Calculated properties

According to r²SCAN+rVV10, the band of the umbrella of CH3 bonded to O (mixed with the antisymmetric deformation of CH3 bonded to C; one mode per cell) at the reacting site after the step O-H* + Hf(MeCp)2Me(OMe) → O-Hf(MeCp)2(OMe)* + CH4 on α-cristobalite SiO2(101) slab bearing 4.9 single silanols (≡Si-OH) per square nanometer of surface (computational cell 1.6 nm² in area) (remark: such values missed their lab check in r2SCAN+rVV10; the product may have lower forms) has a harmonic frequency of 1468 1/cm. According to DFT (PBEsol), the band of the scissor of SiH2 bonded to two Si (one mode per cell) at the reacting site before the step H* + H* → H2(g) (with one atom from each of two neighbouring top atoms that aren't dimerised (SiH-H and GeH-H); each site atom also has an outer H) on H-covered Si(001)-2×1 (2.4 nm² cell) has a harmonic frequency of 852 1/cm.